* FeCoPt (space group P-6m2), (11-20) surface, 10.2 Å film: PBEsol net magnetic moment 1.67 μB per atom
* monoclinic Hf$_{4}$PtS$_{10}$ (space group C2/m), 2D sheet, 2 monolayers: HSE06+D3(BJ) electron affinity 4.82 eV
* orthorhombic MgHgSeTe (space group Pmm2): PBEsol lattice constant a 4.451 Å, lattice constant b 4.472 Å, lattice constant c 6.151 Å
* tetragonal RhNiCu$_{4}$(110) surface (space group P4/mmm), thickness t = 7.3 Å: mBEEF (remark: doubtful) density of states within about 0.2 eV of the Fermi level 0.921 states/eV per atom
* rhombohedral CaZnSbH(11-20) surface (space group R-3m), thickness t = 4.3 Å: TM ionization potential 4.81 eV
* CoNiGe, film with its surfaces parallel to the (10-10) planes, approximately 11 Å thick, indexed in the ordered unit cell, with Ru on the outermost Co sites: PBEsol work function 5.07 eV
* Mg2ZnO3 (space group Cmc21), (110) surface, 9.8 Å film: HSEsol (remark: doubtful: it includes the strain energy of another functional's geometry) surface energy 1.33 J/m²
* Zr5AlSn3 (space group P63/mcm), B substituting for Al, 1 in 4: PBEsol substitution energy -0.31 eV